With r2SCAN on HSE06 geometries, we obtain for a substitutional chromium dopant in diamond cubic Si (charge -1, spin 3/2, about C3v symmetry, nucleus: Si with 4 Si at 2.36 Å, 5.95 Å from the atom with the most spin, mean of 6 alike) (remark: the isotropic part lacks core polarization) an A_iso(²⁹Si) of 3.25 MHz and an axial component b of the ²⁹Si hyperfine tensor (A∥ = a + 2b) of 0.45 MHz.
With PBEsol on HSE06 geometries, we obtain for a nitrogen interstitial in 4H-SiC (space group P6₃mc, hexagonal) (4H polytype, charge 0, spin 1/2, about Cs symmetry, nucleus: Si with 4 C at 1.79 to 1.88 Å, 1.79 Å from the atom with the most spin, mean of 2 alike) (remark: the isotropic part lacks core polarization) an A_iso(²⁹Si) of 26.0 MHz and an axial component b of the ²⁹Si hyperfine tensor (A∥ = a + 2b) of 0.58 MHz.